Computed values

| compound | symmetry | experiment | method | result |
|---|---|---|---|---|
| BiTa7O19 | P-6c2 | - | DFT (r2SCAN) | refractive index for light polarized perpendicular to the c axis 2.317; refractive index n_c (E ∥ c) 2.375 |
| Ag2HgGeS4 | Pc, monoclinic | - | DFT (r2SCAN) | n for E ∥ (θ = 5° from z, φ = 0° from x) 2.679; refractive index for polarisation parallel to the b-axis 2.699; n for E ∥ (θ = 85° from z, φ = 180° from x) 2.748 |
| YAlSe3 | Ama2, orthorhombic | - | r2SCAN and r2SCAN+rVV10 | n (E ∥ a) 2.378; refractive index for polarisation parallel to the b-axis 2.094; refractive index n_c (E ∥ c) 2.378 |
| KNa2CuO2 | I4mm, tetragonal | - | DFT (r2SCAN) | refractive index for light polarized perpendicular to the c axis 1.769; refractive index n_c (E ∥ c) 1.787 |
| PtOF2 | Pca2_1, orthorhombic | - | r2SCAN and r2SCAN+rVV10 | n (E ∥ a) 2.557; refractive index for polarisation parallel to the b-axis 1.980; refractive index n_c (E ∥ c) 2.537 |
| wurtzite BeSe | - | - | DFT (r2SCAN) | refractive index for light polarized perpendicular to the c axis 2.350; refractive index n_c (E ∥ c) 2.376 |
| CuBSeS | I2_12_12_1, orthorhombic | - | DFT (r2SCAN) | n (E ∥ a) 2.860; refractive index for polarisation parallel to the b-axis 2.928; refractive index n_c (E ∥ c) 2.881 |
| Sr3Ca3As4P2 | P-62m | - | DFT (r2SCAN) | refractive index for light polarized perpendicular to the c axis 2.477; refractive index n_c (E ∥ c) 3.135 |
| CaAl2Si6O16 | P1, triclinic | - | DFT (r2SCAN) | n for E ∥ (θ = 64° from z, φ = 10° from x) 1.509; n for E ∥ (θ = 82° from z, φ = −84° from x) 1.518; n for E ∥ (θ = 28° from z, φ = 170° from x) 1.530 |
| Ca2YSbO6 | Pc, monoclinic | - | DFT (r2SCAN) | n for E ∥ (θ = 9° from z, φ = 180° from x) 1.894; refractive index for polarisation parallel to the b-axis 1.928; n for E ∥ (θ = 81° from z, φ = 0° from x) 1.931 |
| Ba8In8O19 | Cm, monoclinic | - | DFT (r2SCAN) | n for E ∥ (θ = 86° from z, φ = 180° from x) 2.056; n for E ∥ (θ = 4° from z, φ = 0° from x) 2.110; refractive index for polarisation parallel to the b-axis 2.119 |
| 10H-SiC | P3m1, trigonal | SiC (4H, P63mc): refractive index = 2.712 (at 589 nm, along c, 300 K); SiC (phase not stated): refractive index = 2.68 (at 496 nm, in the basal plane) | DFT (r2SCAN) | refractive index for light polarized perpendicular to the c axis 2.557; refractive index n_c (E ∥ c) 2.600 |
| Sr2Al2O5 | Ima2, orthorhombic | - | DFT (r2SCAN) | n (E ∥ a) 1.826; refractive index for polarisation parallel to the b-axis 1.809; refractive index n_c (E ∥ c) 1.804 |
| GeO2 | Ama2, orthorhombic | GeO2 (quartz type, P3121): refractive index = 1.724 (single crystal, at 589 nm, along c); GeO2 (α-quartz type, P3121): refractive index = 1.695 (in the basal plane) | DFT (r2SCAN) | n (E ∥ a) 1.615; refractive index for polarisation parallel to the b-axis 1.612; refractive index n_c (E ∥ c) 1.606 |
| MgBe2S3 | Cc | - | DFT (r2SCAN) | n for E ∥ (θ = 49° from z, φ = 180° from x) 2.130; refractive index for polarisation parallel to the b-axis 2.132; n for E ∥ (θ = 41° from z, φ = 0° from x) 2.137 |
| Mg3MoO6 | R3, rhombohedral | - | DFT (r2SCAN) | refractive index for light polarized perpendicular to the c axis 2.070; refractive index n_c (E ∥ c) 2.046 |